First-principles data

| Crystal | Symmetry | Functional | Result | experiment |
|---|---|---|---|---|
| Ge1 Nb6 Pt1 | Pm3̄, No. 200 | DFT (r2SCAN) | D_calc 9.97 g/cm³; cohesive energy 6.39 eV per atom; density of states at the Fermi energy 1.208 per eV per atom | - |
| NF3 | R3m | rev-vdW-DF2 | D_calc 1.81 g/cm³; ΔE vs. competing phases -470 meV atom⁻¹ | - |
| P2 Ru2 Th1 | Pnma, No. 62 | DFT (r2SCAN) | D_calc 10.03 g/cm³; ΔE vs. competing phases -32 meV atom⁻¹; cohesive energy 6.20 eV per atom | - |
| Cd2 Hg1 Sb4 Zn1 | Pc, No. 7 | DFT (r2SCAN) | D_calc 7.20 g/cm³; ΔE vs. competing phases 39 meV atom⁻¹; cohesive energy 1.83 eV per atom | - |
| PZT 50/50 | P4mm, No. 99 | DFT (r2SCAN) | D_calc 7.82 g/cm³; ΔE vs. competing phases 21 meV atom⁻¹; cohesive energy 5.93 eV per atom | - |
| Ba3 La1 O12 Ti4 | Im3̄m, No. 229 | DFT (r2SCAN) | D_calc 6.16 g/cm³; ΔE vs. competing phases -1 meV atom⁻¹; cohesive energy 6.60 eV per atom; density of states at the Fermi energy 0.23 per eV per atom | - |
| Cd1 Mg30 O32 Zn1 | P4/mmm, No. 123 | DFT (r2SCAN) | D_calc 3.90 g/cm³; ΔE vs. competing phases 17 meV atom⁻¹; cohesive energy 5.12 eV per atom | - |
| Cs2 Fr2 Se1 | R3̄m, No. 166 | DFT (r2SCAN) | D_calc 3.48 g/cm³; ΔE vs. competing phases 61 meV atom⁻¹; density of states at the Fermi energy 0.57 per eV per atom | - |
| LiYMg8 | P3m1 | DFT (r2SCAN) | D_calc 2.03 g/cm³; ΔE vs. competing phases 92 meV atom⁻¹; cohesive energy 1.90 eV per atom; density of states at the Fermi energy 0.42 per eV per atom | - |
| Cu3 O1 | P4₂/nnm, No. 134 | DFT (r2SCAN) | D_calc 7.10 g/cm³; ΔE vs. competing phases 105 meV atom⁻¹; cohesive energy 3.91 eV per atom | - |
| BaLaNbVO6 | I-4 | DFT (r2SCAN) | D_calc 6.56 g/cm³; cohesive energy 6.59 eV per atom | - |
| Zn2CoMn9N12 | P3m1 | DFT (r2SCAN) | D_calc 5.39 g/cm³; ΔE vs. competing phases 123 meV atom⁻¹; cohesive energy 4.25 eV per atom; density of states at the Fermi energy 0.29 per eV per atom | - |
| Ba1 Bi1 Sb1 | P6̄m2, No. 187 | DFT-PBEsol | D_calc 7.19 g/cm³; ΔE vs. competing phases 87 meV atom⁻¹; density of states at the Fermi energy 0.51 per eV per atom | - |
| Cd1 Cr2 Te4 | Fd3̄m, No. 227 | DFT (r2SCAN) | D_calc 6.07 g/cm³; ΔE vs. competing phases -2 meV atom⁻¹; cohesive energy 2.94 eV per atom | - |
| Hg1 In2 Te4 | P4̄2c, No. 112 | r2SCAN+rVV10 | D_calc 6.34 g/cm³; ΔE vs. competing phases -15 meV atom⁻¹; cohesive energy 2.67 eV per atom | Hg1 In2 Te4 (defect chalcopyrite, I-4): density = 6.3 g/cm³ (structure assignment marked uncertain) |
| Bi3Os3O11 | Pn-3 | DFT (r2SCAN) | D_calc 11.15 g/cm³; ΔE vs. competing phases -11 meV atom⁻¹; cohesive energy 4.90 eV per atom; density of states at the Fermi energy 0.22 per eV per atom | - |